DFT results

Crystal; Space group; Theory; Result
KYb2F7; Cmmm; r2SCAN; "NN Yb–F separation 2.14 Å; NN K–F separation 2.96 Å"
Ca5Pt4Au; P4/mmm; r2SCAN; "⟨q_Bader⟩(Ca) 1.37 e; ⟨q_Bader⟩(Pt) -1.43 e; ⟨q_Bader⟩(Au) -1.15 e"